Computed values

r2SCAN+rVV10 gives LiNb2S4 in Pnnm a density of 4.29 g/cm³, an energy above competing phases of -2 meV/atom, a cohesive energy of 5.35 eV/atom and a states at Fermi level of 0.38 per eV per atom.

DFT-r2SCAN predicts that the (100) surface of PtAs2 in Pa-3 has a surface energy of 1.23 J/m2.

DFT-r2SCAN predicts that the (331) face of Ca2RhH6 (calcium rhodium hydride) in Fm-3m has a surface energy of 0.78 J/m2.

DFT-PBEsol predicts that LaZr35 in P-6m2 has a volume of 22.7 Å³/atom.

the study of doping limits (r2SCAN, against HSE06's band edges) gives DyAl3C3 (dysprosium aluminum carbide) in P6_3/mmc a n-type doping limit below the conduction-band bottom of -1.19 eV and a p-type doping limit above the valence-band top of -0.05 eV.

r2SCAN+rVV10 gives MgCdGeTe4 in I-4 a volume of 32.8 Å³/atom.

DFT-r2SCAN predicts that Lu12Zr11PO41N in P1 has a net magnetic moment of 0.00 μB/atom.

G0W0@r2SCAN predicts that SrBi2O6 (strontium bismuth oxide) in P-31m (start: r²SCAN) has a least direct gap by G0W0 from r2SCAN of 3.51 eV and an excess of the least direct gap over the band gap by G0W0 from r2SCAN of 0.20 eV.

r2SCAN+rVV10 predicts that the Sc-W compound Sc2W7 in I4/mmm has a formation energy of 0.08 eV/atom.

DFT-HSE06 gives wurtzite-derived N2SiZn a calculated band gap of 4.86 eV.

DFT-r2SCAN gives the (131) face of ThZr2N4 (thorium zirconium nitride) in Cmcm a surface energy of 1.45 J/m2.

DFT-r2SCAN gives Ta3Be2Si (tantalum beryllium silicide) in Cmcm a formation energy of -0.51 eV/atom.

r2SCAN+rVV10 predicts that the (001) surface of PbBrF in P4/nmm has a surface energy of 0.22 J/m2.

DFT-r2SCAN gives EuCo2B2 (europium cobalt boride) in I4/mmm a shear modulus of 86 GPa and a Young's modulus of 206 GPa.

DFT-r2SCAN gives GeSiW in I4mm a shear modulus of 183 GPa and a Young's modulus of 426 GPa.

G0W0@r2SCAN gives wurtzite-derived Mg2N3Sb (start: r²SCAN) a least direct gap by G0W0 from r2SCAN of 3.16 eV and an excess of the least direct gap over the band gap by G0W0 from r2SCAN of 0.00 eV.

an optimally tuned hybrid (PBE-based) predicts that BaLuCuS3 (barium lutetium copper sulfide) in Cmcm has a tuned share of exact exchange at short range of 32.1 % and a spread of the Wannier function that it's tuned on of 2.41 Å².

r2SCAN+U predicts that ScIrMo3O12 (scandium iridium molybdenum oxide) in R-3 has a density of 3.83 g/cm³ and an energy above competing phases of 31 meV/atom.

DFT-r2SCAN gives ScHf13As14 in P63 a net magnetic moment of 0.00 μB/atom.

DFT-r2SCAN gives Co3AlB (cobalt aluminum boride) in Pm-3m a bulk modulus of 200 GPa.

DFT-r2SCAN predicts that the (111) face of Ni2AlSi3 (nickel aluminum silicide) in Pn-3m (no spin) has a surface energy of 1.48 J/m2.

DFT-r2SCAN gives the (001) surface of Gd2Pd2O7 in Imma (remark: may be polar) a surface energy of 1.57 J/m2.

HSE06, as a correction to r2SCAN+rVV10 gives the (001) face of Cs3Li2CuTe3 (cesium lithium copper telluride) in Cmme (remark: the crystal distorts in a learned potential) an ionisation energy by HSE06 of 2.83 eV and an electron affinity by HSE06 at the most stable face of 0.05 eV.

DFT-PBEsol gives Mg2Tc3Ge (magnesium technetium germanide) in P6_3/mmc a net magnetic moment of 0.00 μB/atom.